triclinic Al8Ga2V in P-1, No. 2, (001)-oriented surface, 20.8 Å film | HSE06 (remark: doubtful: it includes the strain energy of another functional's geometry) | surface energy 1.01 J/m²
tetragonal CuNiV2 in P4/mmm, No. 123, (110)-oriented surface, 3.5 Å film | PBEsol | surface energy 2.60 J/m²
orthorhombic Co2LaZn5 in Immm, No. 71, (010)-oriented surface, 7.2 Å film | r2SCAN | surface energy 1.30 J/m²
hexagonal NiSnY in P-62m, No. 189, (10-10)-oriented surface, 12.5 Å film | PBEsol | surface energy 1.55 J/m²
Ga3Al2P3Sb2 in Imm2, (100) surface, 6.1 Å film | HISS (remark: doubtful: it includes the strain energy of another functional's geometry) | surface energy 0.83 J/m²
orthorhombic Ru2Si in Pnma, No. 62, (010)-oriented surface, 4.0 Å film | PBEsol | surface energy 2.57 J/m²
rutile-type ruthenium dioxide, (110)-oriented surface, 6.3 Å film | MACE-MPA-0 (machine-learned potential) | surface energy 1.05 J/m²
rhombohedral Al2NiSr in R3m, No. 160, (11-20)-oriented surface, 6.3 Å film | PET-OMat-S (machine-learned potential) | surface energy 0.89 J/m²
orthorhombic AgPd5 in Cmmm, No. 65, (010)-oriented surface, 5.9 Å film | EAM (force field) | surface energy 1.71 J/m²
rhombohedral Ag2Cu4Ni in R3m, No. 160, (11-20)-oriented surface, 6.6 Å film | HSE06 (remark: doubtful: it includes the strain energy of another functional's geometry) | surface energy 0.84 J/m²
stannite Cu2GeHgS4, (100)-oriented surface, 13.6 Å film | HSE12 (remark: doubtful: it includes the strain energy of another functional's geometry) | surface energy 1.00 J/m²
tetragonal K2NaO4Sb in I-4, No. 82, (100)-oriented surface, 6.1 Å film | HSE06 (remark: doubtful: it includes the strain energy of another functional's geometry) | surface energy 0.29 J/m²
hexagonal Al3CuGe2Y3 in P-62m, No. 189, (10-10)-oriented surface, 12.0 Å film | r2SCAN (remark: doubtful: it includes the strain energy of another functional's geometry) | surface energy 1.16 J/m²
orthorhombic AlRbS2 in Ama2, No. 40, (110)-oriented surface, 10.5 Å film | r2SCAN | surface energy 0.57 J/m²
CsGeTaS5 in P-1, (010) surface, 13.2 Å film | r2SCAN | surface energy 0.24 J/m²
orthorhombic AuGa in Pnma, No. 62, (100)-oriented surface, 6.1 Å film | PBEsol | surface energy 0.98 J/m²
orthorhombic GaIrLaY in Amm2, No. 38, (010)-oriented surface, 4.2 Å film | HSE06 (remark: doubtful: it includes the strain energy of another functional's geometry) | surface energy 0.81 J/m²
zinc-blende beryllium oxide, (110)-oriented surface, 10.8 Å film | PBEsol | surface energy 1.63 J/m²
tetragonal BiBrCa4Te2 in I4/mmm, No. 139, (100)-oriented surface, 9.4 Å film | PET-OMAD-S (machine-learned potential) | surface energy 0.33 J/m²
trigonal Hg2S3TeZn2 in P3m1, No. 156, (11-20)-oriented surface, 8.1 Å film | LDA (remark: doubtful: it includes the strain energy of another functional's geometry) | surface energy 0.21 J/m²
monoclinic LaTe4Tl5 in C2/m, No. 12, (010)-oriented surface, 6.9 Å film | PET-MAD-S 1.6 (machine-learned potential) | surface energy 0.34 J/m²
LaYCu2O4 in P-3m1, (11-20) surface, 3.7 Å film | HISS+SOC (remark: doubtful: it includes the strain energy of another functional's geometry) | surface energy 0.70 J/m²
cubic tellurium in Pm-3m, No. 221, (111)-oriented surface, 9.1 Å film | HSE06 (remark: doubtful: it includes the strain energy of another functional's geometry) | surface energy 0.35 J/m²
orthorhombic Ni2SbSn in Pbcm, No. 57, (100)-oriented surface, 7.9 Å film | PBEsol | surface energy 1.41 J/m²
monoclinic Br4Cl2ReTl2 in C2/m, No. 12, (110)-oriented surface, 17.2 Å film | r2SCAN (remark: not the ground state) | surface energy 0.07 J/m²
trigonal As2MoTa in P-3m1, No. 164, (10-10)-oriented surface, 8.6 Å film | HISS+SOC (remark: doubtful: it includes the strain energy of another functional's geometry) | surface energy 1.64 J/m²
tetragonal Nb2Pd in I4/mcm, No. 140, (100)-oriented surface, 6.3 Å film | MACE-MPA-0 (machine-learned potential) | surface energy 1.96 J/m²
Mn3Au4 in I4/mmm, (110) surface, 9.3 Å film | PBEsol (remark: not the ground state) | surface energy 1.19 J/m²
rhombohedral MgSr2Zn in R3m, No. 160, (11-20)-oriented surface, 9.5 Å film | HSE06 (remark: doubtful: it includes the strain energy of another functional's geometry) | surface energy 0.51 J/m²
Ru2Co in P-6m2, (11-20) surface, 6.6 Å film | HSEsol (remark: doubtful: it includes the strain energy of another functional's geometry) | surface energy 2.85 J/m²
orthorhombic RuV2 in Cmcm, No. 63, (010)-oriented surface, 12.6 Å film | r2SCAN | surface energy 2.58 J/m²
Pd3Au4 in Immm, (010) surface, 3.9 Å film | PBEsol | surface energy 1.63 J/m²